1. zinc-blende SiGe, Cd_Si center, an ordered alloy, charge 0, spin 1, about C3v symmetry, nucleus: Cd with 4 Ge at 2.50 to 2.60 Å, part of the defect, 2.6 Å from the atom with the most spin: hybrid DFT (HSE06) (remark: the ground state is unsure; probably depends on the cell's size; the isotropic part lacks core polarization) smallest-magnitude principal value of the ¹¹¹Cd hyperfine tensor 95.0 MHz, ¹¹¹Cd principal hyperfine coupling of intermediate magnitude 95.0 MHz, largest-magnitude principal value of the ¹¹¹Cd hyperfine tensor 184 MHz